Calculated properties

According to HSE06 hybrid DFT, an atomically thin sheet of CoO₂ has a net magnetic moment μ of 0.3 μB per atom. At the DFT (PBEsol) level, orthorhombic B₂FeNi (Pmn2₁) (remark: doubtful: it includes the strain energy of another functional's geometry) shows a formation energy from the elements of -0.4 eV atom⁻¹. According to r²SCAN+rVV10, monoclinic Ge₂SSe₂Sn₂Te (Pm) (2/2 superlattice) has an average bond length from Te to its 3 closest atoms of 2.840 Å and an average bond length from S to its 3 closest atoms of 2.558 Å. According to MACE-MPA-0+D3(BJ) (machine-learned potential), monoclinic CdMg₂S₂Se₂Zn (Cm) (4/4 superlattice) has a volume of 19 Å³ per atom. At the PET-OMat-S+D3(BJ) (machine-learned potential) level, trigonal Hg₂SSe₂TeZn₂ (P3m1) (2/2 superlattice) shows a volume of 26 Å³ per atom. According to DFT (PBEsol), W2SiGe (Pmm2) has an average DOS within approximately ±0.4 eV of the Fermi level of 0.363 states/eV per atom. According to DFT-LDA, an atomically thin sheet of FeI₂ (bilayer, parallel stacking, I above subsurface I) has a net magnetic moment μ of 1.3 μB per atom. According to DFT (PBE), Hf2CN (P4/nmm) (2 + 2 superlattice) has a volume of 12 Å³ per atom.